compound  system  functional  remark  result
dried amorphous SiO$_2$ surface with strained, exposed Si and a free OH density of 1.4 nm⁻²  Cl atom (bonded to Zr; one of 4 alike) of intact adsorbed ZrCl4, adsorption density 0.69 nm⁻²  r2SCAN ΔSCF on r2SCAN+rVV10 geometries  its lab check passed, but had no case like this; one small patch, and a learned potential made the glass; the surface is metastable, as it has a lower form; at best metastable, as a reacted form is lower  BE(Cl 2p3/2) relative to E$_{vac}$ of the surface prior to adsorption (single-line experimental calibration) 204.69 eV
amorphous Al$_2$O$_3$ with 7.2 OH groups/nm²  Cl atom (bonded to Zr, and to Al of the surface) of intact adsorbed ZrCl4, adsorption density 0.90 nm⁻²  HSE06 ΔSCF on r2SCAN+rVV10 geometries  its lab check passed, but had no case like this; one small patch, and a learned potential made the glass; the surface is metastable, as it has a lower form; a bond of the surface opens  BE(Cl 2p3/2) relative to E$_{vac}$ of the surface prior to adsorption (single-line experimental calibration) 203.67 eV
Si(100)-(2×1), with one NH2 and one H on each dimer, and every NH2 on the same side of the row  Cl atom (in ClMoO2; bonded to Mo) of the adsorbed product of the step N-H* + MoO2Cl2 → N-MoO2Cl* + HCl, coverage 0.85 per nm²  PBEsol ΔSCF on r2SCAN+rVV10 geometries  its lab check passed, but had no case like this; the product may have lower forms; less sure, as electrons probably drifted into a level that the hole pulls down  BE(Cl 2p3/2) relative to E$_{vac}$ of the surface prior to adsorption (single-line experimental calibration) 203.62 eV
Ir(111), with a quarter layer of O in fcc hollows (2×2)  Cl atom (bonded to Zr; one of 2 alike) of intact adsorbed ZrCl4, coverage 0.98 per nm²  PBEsol ΔSCF on r2SCAN+rVV10 geometries  its lab check passed, but had no case like this  Cl 2p3/2 core-level binding energy relative to E$_F$ (calibrated against one experimental peak) 197.93 eV